Computed values

orthorhombic Ge<sub>4</sub>Ir<sub>2</sub>S<sub>5</sub> (space group Cmc2<sub>1</sub>, #36) by r²SCAN -> magnetization M 0.00 μ_B/atom
hexagonal ZrBeB (space group P6<sub>3</sub>/mmc, #194) by isotropic Eliashberg theory in r2SCAN -> superconducting critical temperature T<sub>c</sub> (isotropic Migdal–Eliashberg, r2SCAN) 1.2 K
Li3Cu2SbO6 (space group C2/m) by r²SCAN -> magnetization M 0.00 μ_B/atom
cubic K<sub>2</sub>Pt<sub>2</sub>B (space group Fd-3m, #227) by PBEsol -> magnetization M 0.00 μ_B/atom
NaPS3 (space group R3c) by r2SCAN+rVV10 -> density 2.00 g cm⁻³, energy above the lowest-energy combination of other phases 76 meV atom⁻¹, cohesive energy (E<sub>coh</sub>) 3.40 eV atom⁻¹
rhombohedral Ti<sub>4</sub>Mo<sub>3</sub>Zn (space group R-3m, #166) by r²SCAN -> density 7.11 g cm⁻³, cohesive energy (E<sub>coh</sub>) 4.66 eV atom⁻¹, density of states at the Fermi level 0.808 per eV per atom
BaAu2H (space group P-6m2) by phonons alone in r2SCAN, at 300 K -> 300 K mean free path of conduction electrons 17.6 nm
Co2NiSi6 (space group P-3m1) by r²SCAN -> electrical resistivity of a square nanowire 8 nm wide at room temperature (r2SCAN) 21.5 μΩ·cm
orthorhombic Tl<sub>2</sub>PdBr<sub>2</sub>Cl<sub>2</sub> (space group Cmmm, #65) by r2SCAN+rVV10 -> cell volume per atom 31.1 Å^3/atom
tetragonal BaCu<sub>2</sub>P<sub>2</sub> (space group I4/mmm, #139) by r2SCAN+rVV10 -> formation enthalpy -0.65 eV atom⁻¹
hexagonal YHg<sub>3</sub> (space group P6<sub>3</sub>/mmc, #194) by r²SCAN -> phonon-limited resistivity at room temperature along the most conductive direction (r2SCAN) 26.44 μΩ·cm
rhombohedral KCd<sub>6</sub>As<sub>4</sub> (space group R-3m, #166) by r²SCAN -> density 5.86 g cm⁻³, energy above the lowest-energy combination of other phases 58 meV atom⁻¹, cohesive energy (E<sub>coh</sub>) 1.95 eV atom⁻¹, density of states at the Fermi level 0.29 per eV per atom